PET-OMAD-S (machine-learned potential) predicts that rhombohedral Pb3CdSe4 (R-3m, no. 166) has a formation energy of -0.51 eV/atom.
DFT (PBEsol) predicts that CdHg3Se3Te (Amm2) has a formation energy of -0.26 eV/atom.
DFT (r2SCAN) gives rhombohedral Nb6V (R-3, no. 148) a volume of 17.4 Å³/atom.
MS1 gives cubic Mo4GaTe4Se4 (F-43m, no. 216) a magnetic moment of 0.07 μB/atom.
PBEsol+U predicts that monoclinic MgMnW2O8 (P2, no. 3) (spin spiral with a rotation angle of 120°) has a largest spin moment on one atom of 4.583 μB and an energy relative to the parallel start of -6.703 meV per Mn atom.
HSEsol predicts that LiIrNiGa (F-43m) has a density of states within about 0.2 eV of the Fermi level of 0.235 states/eV per atom and a mean Fermi velocity of 9.595 10⁵ m/s.
mTASK gives trigonal Cs6OSe2 (P-3m1, no. 164) (at 0.5 gigapascals) an onset of strong absorption (10 per μm) of 5.216 eV, a reflectance at 589 nm of 7.782 %, a refractive index at 589 nm of 1.774, an extinction coefficient at 589 nm of 0.000, a refractive index at 193 nm of 1.990 and an extinction coefficient at 193 nm of 0.869.
r2SCAN-L gives orthorhombic Al5Ag (Pmma, no. 51) a density of states within about 0.4 eV of the Fermi level of 0.360 states/eV per atom.